Simulation summary

DFT-PBEsol run on orthorhombic Cu₃AgLa₂ (#69), substitutional gold on the silver site, substitution level 1/6 finished: ΔE_sub = -1.04 eV
DFT-PBEsol run on orthorhombic WSSe (#51), sheet, 1 monolayer finished: E_vac − E_VBM = 5.43 eV
r2SCAN-L run on Hf4TaNb3N8 (Pm), neutral Ta-on-Nb antisite (site 3 of 3), 32-atom cell finished: DOS within ~0.4 eV of EF = 0.266 states/eV per atom
DFT-PBEsol run on tetragonal AlMo₄Nb₅ (#123) finished: formation enthalpy = -0.14 eV/atom
DFT-HSE06 run on monoclinic BiSnIn₃ (100) surface (#12), thickness t = 11.4 Å finished: theoretical band-gap energy = 0.00 eV
TPSS run on PtS2 (Fd-3m) finished: theoretical lowest direct bandgap = 1.480 eV
r2SCAN+D3(BJ) run on orthorhombic Mg₂C₃ (#58), substitutional rhenium on the magnesium site, 12.5% Re-doped (remark: doubtful: the moment doesn't fit the electron count, so bands are partly filled on this k-mesh) finished: total spin moment per cell = 0.825 μB, highest spin magnetic moment among all atomic sites = 0.299 μB
DFT-PBEsol run on rhombohedral Al₈Zr₃Y (#160) finished: DOS within ~0.4 eV of EF = 0.404 states/eV per atom
HISS run on monoclinic Y₆PAs₅ (#12) finished: DOS within ~0.4 eV of EF = 0.042 states/eV per atom
DFT-r2SCAN run on orthorhombic Mo₉TiHf₂ (#71) finished: mean separation ⟨d⟩ between hafnium and its 14 closest neighbors = 2.967 Å
r2SCAN+SOC run on tetragonal Pd₃MgCa₂As₄ (#115) finished: DOS within ~0.4 eV of EF = 0.348 states/eV per atom
WC run on HgCdMgS₃, (010) film, t_film ≈ 8 Å, surface ∥ parent {100}_tet finished: electron affinity (EA) = 3.98 eV